Calculated properties

B incorporated on the C sublattice (site 2 of 3) in 6H-silicon carbide (substitution level 1/24) was studied in MACE-MPA-0 (machine-learned potential), where its energy of substitution equals 1.70 eV. Zn incorporated on the Si sublattice in cubic CoNi₃Si₈ (Pm3̄m) (substitution level 1/16) was studied in GGA-PBE, where its energy of substitution equals 0.24 eV. As substituting for Ge in GeSi4C (P3m1) (under -2% of biaxial strain in the (0001) plane (on the ordered crystal's own axes), 1 in 4) was studied in PET-OMat-S (machine-learned potential), where its energy of substitution equals -0.10 eV. Si incorporated on the P sublattice (site 4 of 5) in monoclinic Ga₄AlP₅ (Cm) (substitution level 1/15) was studied in DFT-LDA, where its energy of substitution equals 2.32 eV. Ga substituting for Si in ZnSiN2 (R3m) (1 in 7) was studied in DFT-LDA (remark: doubtful: it includes the strain energy of another functional's geometry), where its energy of substitution equals 1.00 eV. Within GGA-PBEsol, Au substituting for Ru in TaRu3 (Pm-3m) (1 in 24) (remark: doubtful: it includes the strain energy of another functional's geometry) is found to have an energy of substitution of -0.03 eV. Au substituting for Ni in NiSi2 (Fm-3m) (1 in 8) was studied in PET-OMat-S (machine-learned potential), where its energy of substitution equals 2.34 eV. Within r²SCAN, Cd incorporated on the Al sublattice in rhombohedral GaAlP₂ (R3m) (substitution level 1/7) is found to have an energy of substitution of 1.65 eV. N incorporated on the O sublattice (next to 1 Ga and 3 In) in rhombohedral IGZO (R3m) (substitution level 1/16) was studied in GGA-PBE, where its energy of substitution equals 5.00 eV. Si incorporated on the Sb sublattice (site 1 of 2) in monoclinic Ge₃Sb₂Se₆ (Cm) (substitution level 1/6) was studied in DFT-LDA (remark: doubtful: it includes the strain energy of another functional's geometry), where its energy of substitution equals 0.02 eV. Within AM05, Sb incorporated on the Ge sublattice (site 2 of 2) in monoclinic GeSi₆ (Cm) (substitution level 1/6) (remark: doubtful: it includes the strain energy of another functional's geometry) is found to have an energy of substitution of 1.06 eV. Within GGA-PBEsol, Ge incorporated on the As sublattice (next to 2 Al and 2 Ga) in tetragonal AlGaAs₂ (I4̄m2) (substitution level 1/16) (remark: doubtful) is found to have an energy of substitution of 1.43 eV.